{"compound": "RuCuAl4", "space_group": "I422", "method": "PET-OMat-S (machine-learned potential)", "E_form [eV atom⁻¹]": -0.32}
{"compound": "rock-salt AlP", "space_group": "Fm-3m", "method": "r²SCAN", "theoretical density [g/cm³]": 2.996, "average nearest-neighbour interatomic distance [angstrom]": 2.523, "a [angstrom]": 5.046, "closest interatomic contact involving aluminum [angstrom]": 2.523, "experimental value": "AlP (zincblende, F-43m): density 2.38 g/cm³"}
{"compound": "MgZnSe2", "space_group": "Cm", "system": "+1.6% biaxial strain in the (100) plane", "method": "PET-MAD-S 1.6 (machine-learned potential)", "strain-induced change in total energy [meV atom⁻¹]": 3.579, "average in-plane normal stress (+ tensile, − compressive) [GPa]": 1.434}
{"compound": "CaZnO2", "space_group": "R3m", "method": "mBJ", "electron effective mass m* [mₑ]": 0.43}
{"compound": "Hf2ZrC3", "space_group": "I4/mmm", "method": "GGA-PBEsol", "E_form [eV atom⁻¹]": -1.00}
{"compound": "LiCu2P2", "space_group": "I4/mmm", "method": "PBE+D3(BJ)", "theoretical band gap [eV]": 0.00}
{"compound": "Pd2CoNiO4", "space_group": "P2/m", "system": "ε_[001] = -3%, uniaxial", "method": "LDA", "density of states within about 0.2 eV of the Fermi energy [states/eV per atom]": 0.591, "spin polarization ratio near the Fermi energy [%]": 33.62, "largest atomic spin magnetic moment [μB]": 0.434}
{"compound": "ScInAl2As4", "space_group": "P3m1", "system": "-0.75% biaxial strain parallel to (0001)", "method": "LDA", "directionally averaged hole effective mass (harmonic mean) [mₑ]": 0.291, "strain-induced change in total energy [meV atom⁻¹]": 1.055, "average in-plane normal stress (+ tensile, − compressive) [GPa]": -0.877}
{"compound": "InGaSb2", "space_group": "P3m1", "system": "ε_[11-20] = -3%, uniaxial", "method": "PET-OMAD-S (machine-learned potential)", "remark": "without LO-TO splitting", "highest-frequency Γ mode without LO–TO splitting [cm-1]": 203}
{"compound": "rutile magnesium fluoride", "system": "ε_[110] = -0.8%, uniaxial", "method": "GW (G₀W₀@PBE)", "theoretical band gap [eV]": 11.15, "experimental value": "unstrained MgF2 (P42/mnm): band gap 12.2 eV"}
{"compound": "Rb5PBr2", "space_group": "P4/mmm", "method": "PET-MAD-S 1.6 (machine-learned potential)", "mean atomic volume [Å^3/atom]": 59.6}
{"compound": "TiPt2NiSi4", "space_group": "Pm", "system": "ε_[010] = +1%, uniaxial", "method": "PET-OMat-S (machine-learned potential)", "mean atomic volume [Å^3/atom]": 14.7}
{"compound": "ThGa", "space_group": "Pnma", "system": "+1.5% uniaxial strain along [001]", "method": "r²SCAN", "maximum first-shell bond length around thorium [angstrom]": 3.323, "mean transverse normal strain [%]": -0.408}
{"compound": "Li5Sn7", "space_group": "I4mm", "system": "lattice fixed to that of Ir5Sn7", "method": "GGA-PBE", "density of states within about 0.4 eV of the Fermi energy [states/eV per atom]": 0.364}
{"compound": "chromium phosphide (CrP)", "space_group": "P6_3/mmc", "method": "r²SCAN", "remark": "doubtful: it includes the strain energy of another functional's geometry", "energy relative to the Pnma phase [meV atom⁻¹]": 74.38}
{"compound": "In2AlGaO6", "space_group": "R3", "system": "-3% biaxial strain parallel to (0001)", "method": "GGA-PBE", "average in-plane normal stress (+ tensile, − compressive) [GPa]": -13.10}